1. orthorhombic gadolinium aluminate (110) [Imma], half a layer of GdO termination above O: r2SCAN E − E_VBM of occupied surface states 0.55 eV, mean tensile surface stress (τ11 + τ22)/2 0.4 N/m
2. YAgTe2 [P-421m], Zr on Y's site: r2SCAN+rVV10 with HSE06 band edges no. of unpaired electrons for defect charge +1 0.00, no. of unpaired electrons for defect charge 0 1, no. of unpaired electrons for defect charge -1 2